Compound	Symmetry	Case	Method	Remark	net unpaired spin inside the atomic Voronoi polyhedron [electrons]
monoclinic hafnium oxide	No. 14	Ti–Sn defect pair (TiHf–SnHf), charge +1, spin 1/2, about C1 symmetry, nucleus: Ti with 7 O at 1.89 to 2.24 Å, part of the defect, 2.06 Å from the atom with the most spin	DD-PBE0 on HSE06 geometries	-	-0.035
diamond cubic silicon	-	Sn–Au defect pair (SnSi–AuSi), charge +1, spin 1, about C3v symmetry, nucleus: Si with 4 Si at 2.34 to 2.36 Å, 3.91 Å from the atom with the most spin, mean of 6 alike	r2SCAN on HSE06 geometries	the ground state is unsure	0.034